Computed values

Ag2CuSe4Sn(100) [I-4, No. 82], 5.9 Å film
functional: HSEsol
remark: doubtful: it includes the strain energy of another functional's geometry
surface energy per unit area: 0.4 J/m^2

Ca2N2I [C2/c], (010) surface, 4.1 Å film
functional: PET-OMat-S (machine-learned potential)
surface energy per unit area: 0.5 J/m^2

Nb4PtTa5(101) [P4/mmm, No. 123], 9.6 Å film
functional: PBEsol
surface energy per unit area: 2.8 J/m^2

SrMg2Rh [R3m], (11-20) surface, 9.2 Å film
functional: PBEsol
surface energy per unit area: 0.8 J/m^2

Cu2MgSSe3Si(010) [Cm, No. 8], 4.0 Å film
functional: r2SCAN
surface energy per unit area: 0.5 J/m^2

CeO4Si(110) [I41/amd, No. 141], 9.9 Å film
functional: HSE06
surface energy per unit area: 1.0 J/m^2

CaGeNi(100) [P4/nmm, No. 129], 12.4 Å film
functional: SCAN+rVV10
remark: doubtful: it includes the strain energy of another functional's geometry
surface energy per unit area: 1.1 J/m^2

Te2Ti6Zn(10-10) [P-62m, No. 189], 6.1 Å film
functional: r²SCAN+rVV10+SOC
remark: doubtful: it includes the strain energy of another functional's geometry
surface energy per unit area: 1.5 J/m^2

InPd2(010) [Pnma, No. 62], 10.4 Å film
functional: PET-MAD-S 1.6 (machine-learned potential)
surface energy per unit area: 1.4 J/m^2

IrPtSn4(101) [P4/mmm, No. 123], 3.7 Å film
functional: PET-MAD-S 1.6 (machine-learned potential)
surface energy per unit area: 0.8 J/m^2

AlCu5Zn2(100) [I4/mmm, No. 139], 5.6 Å film
functional: HSE06
remark: doubtful: it includes the strain energy of another functional's geometry
surface energy per unit area: 1.4 J/m^2

AsIrSb(010) [P21/c, No. 14], 9.5 Å film
functional: SevenNet-0 (machine-learned potential)
surface energy per unit area: 0.8 J/m^2

orthorhombic perovskite CoF3Na(100), 11.2 Å film
functional: PET-OMat-S (machine-learned potential)
remark: not the ground state
surface energy per unit area: 0.5 J/m^2

H6LiNa2Rh(110) [Fm-3m, No. 225], 7.6 Å film
functional: MS-B86bl
remark: doubtful: it includes the strain energy of another functional's geometry
surface energy per unit area: 0.5 J/m^2

As2Cr3Fe3Ge(10-10) [P-62m, No. 189], 15.3 Å film
functional: PBEsol
surface energy per unit area: 2.1 J/m^2

CuS4SrTa(010) [P21/m, No. 11], 8.3 Å film
functional: r2SCAN
surface energy per unit area: 0.2 J/m^2